{"compound": "monoclinic HfO2", "space_group": "P2_1/c", "system": "V_O, on the O site with 4 Hf neighbours at a mean 2.20 Å, net spin 1 μB at charge -1 and 2 μB at charge -2", "method": "HSE06 + one-dimensional multiphonon theory", "remark": "the spin is unsure; from an extrapolated curve; such values missed their lab check badly, and real capture can be far faster", "electron-capture cross section of the -1 charge state at 300 K, direct multiphonon process [cm²]": 4.8e-18, "electron-capture cross section of the -1 charge state at 150 K, direct multiphonon process [cm²]": 1e-19, "electron-capture cross section of the -1 charge state at 450 K, direct multiphonon process [cm²]": 2.8e-17, "direct multiphonon rate coefficient for electron capture at T = 300 K into the defect with initial charge q = -1 [cm³/s]": 4.5e-11, "apparent activation energy for thermally activated electron capture, from σn(T) near 300 K, capture at charge -1 [eV]": 0.13}
{"compound": "4H-SiC", "system": "Co_Si, on the hexagonal site of Si, net spin 1 μB at charge 0 and 2 μB at charge -1, in a metastable form at charge -1", "method": "DD-r²SCAN + one-dimensional multiphonon theory with HSE06 coupling", "remark": "from an extrapolated curve; other routes probably dominate; such values missed their lab check badly, and real capture can be far faster", "direct multiphonon hole capture cross-section at 300 K, charge state -1 [cm²]": 7.4e-19}
{"compound": "beta-Si3N4", "space_group": "P63/m", "system": "vacancy of N next to a vacancy of Si, on the N site with 3 Si neighbours at a mean 1.73 Å, net spin 2 μB at charge +1 and 1 μB at charge 0", "method": "r²SCAN + one-dimensional multiphonon theory with HSE06 coupling", "remark": "such values missed their lab check badly, and real capture can be far faster", "direct multiphonon hole capture cross-section at 300 K, charge state 0 [cm²]": 1e-14}
{"compound": "wurtzite GaN", "space_group": "P6_3mc", "system": "Re_Ga, net spin 0 μB at charge +4 and 1 μB at charge +3", "method": "HISS + one-dimensional multiphonon theory with HSE06 coupling", "remark": "an unsure charge correction; other routes probably dominate; the repulsion is overstated; such values missed their lab check badly, and real capture can be far faster", "direct multiphonon hole capture cross-section at 300 K, charge state +3 [cm²]": 2.5e-24}
{"compound": "diamond cubic Si", "space_group": "Fd-3m", "system": "nearest-neighbor C_i–Ga_Si pair, net spin 1 μB at charge 0 and 0 μB at charge -1, in a metastable form at charge -1", "method": "r²SCAN + one-dimensional multiphonon theory with HSE06 coupling", "remark": "such values missed their lab check badly, and real capture can be far faster", "electron-capture cross section of the 0 charge state at 300 K, direct multiphonon process [cm²]": 1.5e-15}